First-principles data

crystal; symmetry; system; method; remark; result
IrO2; #136; vacancy-assisted W migration, on Ir's site, paired with a vacancy of Ir; optB86b-vdW on r2SCAN geometries; "the same calculation in r2SCAN missed its lab check; a lower path may be missing"; diffusion activation energy at constant vacancy concentration 3.44 eV
thermal ALD of NiSi2 on Si-terminated NiSi2(111) from Ni(acac)2, then SiH4; -; doses: 10 Pa for 2 s then 100 Pa for 10 s, with 5 s purges, acac: acetylacetonate; a mean-field microkinetic model on r2SCAN+rVV10//rev-vdW-DF2 (worse than guessing on published processes); "this model missed its lab check; the model has no sink for the precursor's carbon, so any that stays limits growth; saturation is unsure, as dense layers rebuild the surface; no growth of NiSi2, with solid SiO2 favoured; that may be false, as this functional puts deposition too far uphill"; "net Ni GPC at 100 °C 0.00 atoms/nm²; net Si GPC at 100 °C 0.00 atoms/nm²; net Ni GPC at 300 °C 0.00 atoms/nm²; net Si GPC at 300 °C 0.00 atoms/nm²; net Ni GPC at 400 °C 0.00 atoms/nm²; net Si GPC at 400 °C 0.00 atoms/nm²"
bare W(110); -; "reaction HfCp(NMe2)3 → Hf(C5H5)(NMe2)2* + NMe2* (HfCp(NMe2)3 = (cyclopentadienyl)tris(dimethylamido)hafnium) at a full inhibitor layer of ethanol (bound by EtOH → C2H5O* + ½ H2; 6.7 per nm²), less one molecule per cell,, 1.48 nm² cell, gas at 10 Pa"; transition-state theory on optB88-vdW//r2SCAN+rVV10; "not checked against measurements; a higher saddle may lie on the way; a product has no bond to the surface, and might desorb; an unconfirmed saddle; its electronic state is in doubt; the product can fall back, so it assumes a further step that takes 1 s; the reference layer relaxed to a lower form; with estimated vibrations"; "lg(r_net / s⁻¹) per site, competing pathways excluded, T = 150 °C -37.7; lg(r_net / s⁻¹) per site, competing pathways excluded, T = 250 °C -32.0; lg(r_net / s⁻¹) per site, competing pathways excluded, T = 350 °C -29.5"
Σ11 (113)[1-10] symmetric tilt grain boundary in fcc Ir; -; pulled along its normal at 0 K with the lateral lattice held, 22-site bicrystal 2.7 Å across at its narrowest with boundaries 13 Å apart, 450 eV cutoff; r²SCAN; -; "mean lateral stress (at the highest normal stress, tension positive) 15.1 GPa; shear stress on the boundary plane (at the highest normal stress) 0.1 GPa"